Crystal	Symmetry	Functional	Mean density of states in a window of roughly ±0.2 eV centred on E_F [states/eV per atom]
Mo2As2O	R-3m	LAK	0.693